{"formula": "Ta3Si", "sg": "I-4", "measured": "Ta3Si (P42/n): formation enthalpy -37 kcal/mol (298 K)", "xc": "DFT-r2SCAN", "formation energy from the elements [eV atom⁻¹]": -0.5}